| crystal | space group | system | method | remark | result | experiment |
|---|---|---|---|---|---|---|
| (10-10)-oriented HfTi3 surface | P63/mmc, #194 | - | r²SCAN | - | electron work function 3.85 eV | - |
| 2H-molybdenum diselenide | P63/mmc, #194 | - | r2SCAN+rVV10 | - | bulk modulus B 50 GPa | bulk modulus = 45.7 GPa |
| KAgS | Cmcm, #63 | - | r2SCANh | - | total magnetic moment per atom 0.00 Bohr magnetons per atom | - |
| Ni5SiO8 | C2/m, #12 | - | r2SCAN+U | - | atomic volume 9.7 Å3/atom | - |
| (20-21)-oriented BaNiO3-type barium zirconium selenide surface | - | - | r2SCAN+rVV10 | - | surface energy σ 0.47 J/m² | - |
| (001)-oriented CuNi6O12 surface | I-4m2, #119 | - | r²SCAN | - | ionisation energy 6.08 eV | - |
| cesium germanium iodide | R3m, #160 | - | r2SCAN+rVV10 | - | ΔH_f -0.93 eV per atom | - |
| TlSbP2S6 | P21, #4 | - | r²SCAN | - | atomic volume 25.5 Å3/atom | - |
| Y3N2 | R-3m | - | r2SCAN+rVV10, from the optical spectrum | - | Drude plasma frequency 2.70 eV | - |
| Ba2BiHfO6 | Fm-3m, #225 | - | r²SCAN | - | total magnetic moment per atom 0.00 Bohr magnetons per atom | - |
| MgRhBi | I4/mmm, #139 | - | r2SCAN+rVV10, with independent particles | - | extinction coefficient k of the film at 193 nm 2.24; film refractive index at 193 nm 1.52; film thickness required to reach an optical density of 3 at 193 nm 49 nm | - |
| PdBi2 | I4/mmm, #139 | - | isotropic Eliashberg theory in r2SCAN | - | superconducting transition temperature from isotropic Eliashberg theory 4.5 K | superconducting temperature = 4.8 K (β, single crystal, specific heat) |
| DyYbMg4Cd2 | P-4m2, #115 | - | PBEsol, at 300 K with vibrations | - | finite-temperature volume V at 300 K (DFT-PBEsol, vibrations included) 23.26 Å3/atom | - |
| Mo2CrHg3B6P12 | P-62m, #189 | - | HSE | - | ΔH_f -0.31 eV per atom | - |
| Na3WSb3Te2O18 | P321, #150 | - | r2SCAN+rVV10 | - | atomic volume 12.1 Å3/atom | - |
| (11-23)-oriented ReRuB2 surface | P-6m2, #187 | - | r²SCAN | - | surface energy σ 3.11 J/m² | - |
| V2Os7C | P63/mmc | - | r²SCAN | - | ρ_calc 18.57 g/cc; energy relative to competing phases 23 meV atom⁻¹; atomization energy per atom 7.56 eV per atom; total DOS at the Fermi energy 0.55 per eV per atom | - |
| Cu3Ga2CrO6 | P63/mcm, #193 | - | r2SCAN+U | - | atomic volume 11.0 Å3/atom | - |
| Ta3Ge | P42/n | (210) surface | r²SCAN | perhaps lowered by a distortion | surface energy σ 2.50 J/m² | - |
| Ca2LaTaO6 | P-1 | - | r²SCAN | - | ΔH_f -3.45 eV per atom | - |
| Li3Rh4As | R-3m, #166 | - | r²SCAN | - | ρ_calc 8.44 g/cc; energy relative to competing phases 102 meV atom⁻¹; atomization energy per atom 3.99 eV per atom; total DOS at the Fermi energy 0.47 per eV per atom | - |
| CaTi2O4 | Cmcm, #63 | - | r2SCAN+U with independent particles and r2SCAN+U's gap | - | high-frequency dielectric constant ε_∞ in the independent-particle approximation 5.04; abs. coeff. (589 nm) 2.53 per μm; theoretical maximum solar cell efficiency for a film 30 nm thick 2.8 % | - |
| (VO)2P2O7 | Pbcn | - | r2SCAN+U | - | mean free path at which the normalized cumulative κ_ph reaches 0.5 at 300 K in r²SCAN+U BTE calculations 62.3 nm; relative weight of four-phonon processes in the scattering of heat-conducting phonons at 300 K (r2SCAN+U Boltzmann transport) 8.8 % | - |
| hafnium silicate | I41/amd, #141 | - | r²SCAN | - | max. principal κ_L (300 K, BTE, r2SCAN) 22.25 W/(m K) | - |